Calculated properties

With r²SCAN, we obtain for rhombohedral samarium thorium nitride (SmThN2) in No. 166 a ΔE_f of -1.77 eV per atom.